Computed values

Compound & Symmetry & Case & Theory & Remark & Softest optical mode frequency at q = 0 (negative if unstable) [cm^-1] \\
\hline
WRu$_3$Al$_2$ & P4/mmm, tetragonal & ε$_{biax}$ = +1% in the (100) plane & PET-OMat-S (machine-learned potential) & - & 99.60 \\
LaFeSb$_2$ & P4/nmm, tetragonal & - & r²SCAN & not the ground state; doubtful & 61.50 \\
ScBi$_3$Se$_4$Te$_2$ & Cm, monoclinic & - & r2SCAN+D3(BJ) & - & 37.00 \\
PbSiGe$_6$ & I-4, tetragonal & ε$_{biax}$ = +3% in the (001) plane & PBEsol & - & 56.03 \\